First-principles data

With LAK on r2SCAN geometries, we obtain for an In atom (bonded to 6 O; 3.21 Å from the defect) at interstitial H (charge +1; as a hydroxyl; nearest metals Ga at 2.5 Å, In at 2.6 Å, Ga at 2.6 Å, In at 2.6 Å and Ga at 2.7 Å) in amorphous oxide of In and Ga in the atomic ratio 1:5 (remark: such values missed their lab check, which had only other elements; a learned potential made the glass) a quadrupole coupling constant C_Q of ¹¹⁵In of 217 MHz.

With PBEsol at r2SCAN's lattice, we obtain for the Mg-In pair (Mg(Ga)–In(Ga)) in GaN (gallium nitride) (charge -1, Cs symmetry, local vibrational mode: the 3rd highest of 3, in a phonon gap) (remark: its lab check passed, but had no case like this) a ν_harm of 353 cm^-1.

Calculations on an N atom (in C7H12HfNO; bonded to 2 C and Hf; accepting an H bond from O) of the adsorbed product of the step O-Hf(C5H5)(NMe2)2* + H2O → O-Hf(C5H5)(NMe2)(OH)* + HNMe2 (earlier: HfCp(NMe2)3 binds at O-H and loses NMe2 as HNMe2) on ZrO2(001) (monoclinic, hydroxylated, bridging OH at 7.5 nm⁻²) (surface concentration Γ = 0.93 nm⁻²) with r2SCAN on r2SCAN+rVV10 geometries (remark: the product may have lower forms) yield a net Bader charge of the nitrogen atom in the ground state of -1.28 e, a final-state Bader charge of N, including the core-hole charge of -1.20 e and a Bader electrons gained by the adsorbate upon core-hole creation (overestimates the charge transfer) of 0.20.

With RPBE on r2SCAN+rVV10 geometries, we obtain for a shorted MIM structure with TiC(001) plates and a (001)-oriented P4mm PbZr0.5Ti0.5O3 insulator (16 cation planes thick, ending in (Zr,Ti)O2 below and PbO above, ordered alloy, rock-salt TiC strained to fit the film, abrupt single-domain model) (remark: not checked against measurements; the electrode is strained by up to 7.7%) an up-polarity energy with respect to down polarity of 0.26 J/m2.

Calculations on the exchange reaction AlF3(g) + SiH(CH3)3(g) → AlHF2(g) + SiF(CH3)3(g) with transition-state theory with Eckart tunneling on PBE0-D3(BJ)//ωB97X-D3(BJ) (remark: not checked against measurements) yield a log10 rate constant (cm3 molecule-1 s-1, 100 °C, high-P limit) of -15.3, a log10 rate constant (cm3 molecule-1 s-1, 200 °C, high-P limit) of -15.1, a log10 rate constant (cm3 molecule-1 s-1, 300 °C, high-P limit) of -14.9 and a log10 rate constant (cm3 molecule-1 s-1, 400 °C, high-P limit) of -14.8.

With binary-encounter-Bethe (BEB) theory on Hartree-Fock orbitals with an ωB97M-V threshold, we obtain for gaseous BCl(NEt2) (name: chloro(diethylamido)boron) (remark: this method missed its lab check) a peak electron-impact total ionization cross section (TICS) of 17.3 Å².

Calculations on MoO2Cl2* + Si* → MoO2Cl* + SiCl* on Mo3Si(110) (Si termination, precovered with 8.9 Si per nm²) (A = 1.35 nm²) with r2SCAN+rVV10//rev-vdW-DF2 (remark: the same calculation in rev-vdW-DF2 missed its lab check on clean surfaces' barriers; the surface itself rearranges; the layer rearranges into a higher form than its reference, and a lower one may exist; a lower path, on which other bonds change too, may exist; further bonds break past the saddle) yield an ETS(covered) − ETS(clean), both relative to the gas phase of 0.54 eV.

Calculations on the reaction Ga(CH3)3(g) + H* → Ga(CH3)2* + CH4(g) (exchange with a surface group; the two bonds swap partners) at a surface Ge atom next to Si on H-covered Si(001)-2×1 (2.36 nm² cell) with r2SCAN+rVV10 yield a product bond length r(Ga–Ge) for the newly formed bond of 2.44 angstrom.